DFT results

We ran DFT (r2SCAN) on interstitial Ru (Ruᵢ) diffusion in HfO₂ (Pca2₁) (polar orthorhombic, q=+1, unpaired electrons: 1) and found that its energy barrier for migration along [0 0 1] is 2.44 eV, its upper-bound migration energy E_m parallel to the (0 1 0) plane is 2.75 eV and its upper limit on E_mig for 3D diffusion is 3.97 eV.
When a Mg interstitial (Mgᵢ) in Mg₃TeO₆ (R3̄) (growth conditions most conducive to defect formation) is calculated with r2SCAN with HSE06 band edges (remark: further charges may be stable), the defect formation energy ΔH_D,q (q = +2, E_F = E_V) is -2.70 eV, the defect formation energy ΔH_D,q (q = +1, E_F = E_V) is 1.46 eV and the defect formation energy ΔH_D,q (q = 0, E_F = E_V) is 5.62 eV.
We ran DFT (r2SCAN) on the (11-1) surface of Be2Sn2AsP3 (C2) (ending in P over Be, from the bulk band edges) and found that its electron affinity χ is 4.1 eV.
We ran hybrid DFT (HSE06) on the (001) face of ZnAs (Pbca) (Zn termination above As, from the bulk band edges) and found that its electron affinity χ is 3.9 eV.